First-principles data

DLPNO-CCSD(T)/CBS//B3LYP-D4 plus ωB97M-V/SMD solvation predicts that hydrolysis of the Si–O bond in the SiO2 cluster model Si(OH)F2-OSiH3 by H2O in aqueous solution (model with 4 extra explicit waters, reacting associatively in pure water) (remark: this method missed its lab check; the change with temperature is unreliable) has a log10(k_Eyring/s⁻¹) per bond at 80 °C in pure water of 2.7 and a log10(k_Eyring/s⁻¹) per bond at 160 °C in pure water of 2.7.
rev-vdW-DF2 predicts that the band of the Si-O stretch of OH bonded to Si (mixed with the motion of the slab's own bonds; 2 modes per cell) at the reacting site after the step O-H* + Si(nPr)Cl3 → O-Si(nPr)Cl2* + HCl on α-cristobalite SiO2(101) surface with 4.9 single silanol groups per nm² (cell area 1.6 nm²) (remark: the product may have lower forms) has a bond length averaged over the stretching bonds of 1.631 Å.
r2SCAN+rVV10 gives the reaction N2H4(g) → NH2* + NH2* (dissociative adsorption; NH2 goes to the N atom and NH2 to the In atom) at two top atoms that face each other across a trough (bare In and bare N) on clean InN(10-10) (1.61 nm² cell) a TS distance between the two N atoms that become bonded of 2.05 Å, a transition-state interatomic distance of the N–In bond made in the reaction of 2.21 Å, a R(N-N) in the transition-state geometry, bond broken of 1.97 Å and a lower-bound estimate of the transition structure's imaginary frequency of 415 cm⁻¹.
rev-vdW-DF2//r2SCAN+rVV10 gives the reaction H2Se(g) → SeH* + H* (dissociative adsorption) at the two atoms of one dimer (bare Ge and bare Ge) on clean Ge(001)-2×1 (2.56 nm² cell) (remark: not checked against measurements) a ΔE_ads before reaction (negative if bound) of -0.74 eV and a reaction energy from separated reactants to product of -1.58 eV.